Calculated properties

HSE06 gives C10H5ClO3 (space group P-1, No. 2) a theoretical band gap of 3.85 eV.
HSE06 gives CuNaO4P (space group P21/c, No. 14) a theoretical band gap of 3.74 eV.
r2SCAN gives LaN4Na2Tc (space group Pmn21, No. 31) a theoretical band gap of 2.32 eV.
HSE06 gives C22H18Cl2N2Pd (space group P-1) a theoretical band gap of 3.89 eV.